Calculated properties

With GGA-PBE, we obtain for the lithium manganese cobalt phosphide Li₂MnCoP₂ (P4̄m2) a ΔEf of -0.69 eV atom⁻¹.

Calculations on SnGe2Te3 (Cm) with DFT-LDA yield a ΔEf of -0.12 eV atom⁻¹.